Calculated properties

compound & space group & case & functional & result \\
\hline
orthorhombic CdSiN$_{2}$ & Pna2$_{1}$, no. 33 & - & HSE06 & computed direct band gap 3.39 eV \\
tetragonal SrPbBr$_{2}$F$_{2}$ & P4mm, no. 99 & - & HSE06 & volume per atom 23 Å³/atom \\
tetragonal ScMg$_{2}$Cu & I4/mmm, no. 139 & - & r²SCAN & bulk modulus B 57 GPa \\
palmierite-type Ba$_{3}$Nb$_{2}$O$_{8}$ & - & - & r2SCAN+rVV10 & computed E$_{gap}$ 5.2 eV \\
orthorhombic CaMgPd(210) surface & Pnma, no. 62 & - & r2SCAN+rVV10 & vacuum work function 3.4 eV \\
monoclinic CsBiSiS$_{4}$ & P2$_{1}$/c, no. 14 & - & DD-r2SCANH with spin-orbit coupling & E$_{g}$^dir − E$_{g}$ (DD-r2SCANH) 0.04 eV \\
hexagonal ZnTe & P6$_{4}$22, no. 181 & H$_\text{i}$ & the study of a defect (r2SCAN+rVV10, against HSE06's band edges) & defect formation energy for a midgap Fermi level, minimized over the allowed atomic chemical potentials 1.99 eV \\
monoclinic Zr$_{2}$FeSi$_{2}$ & C2/m, no. 12 & - & r²SCAN & volume per atom 16 Å³/atom \\
triclinic ordered Ag$_{2}$Te$_{0.5}$S$_{2.5}$ & P$\bar{1}$, no. 2 & - & r2SCANh & volume per atom 25 Å³/atom \\
rhombohedral Ni$_{2}$InSbO$_{6}$ & R3, no. 146 & - & r2SCAN+rVV10 & ΔE$_{f}$ -1.6 eV/atom \\
orthorhombic SrZnO$_{2}$(011) surface & Pnma, no. 62 & - & r²SCAN & specific surface energy 1.2 J m-2 \\
tetragonal Cu$_{8}$Sn & I4/mmm, no. 139 & - & r2SCAN+rVV10 & modulus of elasticity in shear 45 GPa; Young's modulus (Y) 123 GPa \\